First-principles data

compound	system	method	remark	In 3d binding energy minus its mean value in the defect-free film (averaged over 35 In sites) [eV]	lowest In 3d binding energy shift among 35 In sites with respect to the In average in the defect-free film [eV]	shift in In 3d core-electron binding energy (ΔCEBE) from the In average of the film without defects, maximum of 35 indium sites [eV]	average In 3d binding energy shift of the 20 In atoms coordinated by 3 O, with respect to the In average in the defect-free film [eV]	average In 3d binding energy shift of the 13 In atoms coordinated by 4 O, with respect to the In average in the defect-free film [eV]
InGaZnO₄ (amorphous, low density, 5.24 g/cm³)	metal with a share of the trapped electrons at interstitial H (charge -1; with two electrons trapped on metals)	LAK ΔSCF on r²SCAN geometries	not checked against measurements; a learned potential made the glass; without the cell's charged background, about 0.2 eV higher per unit of positive charge; some sites may ionize in a larger cell; some sites aren't minima in HSE06; most sites include a lasting rearrangement of the glass; most sites are probably less stable than at charge +1	-0.38	-1.24	0.38	-0.34	-0.43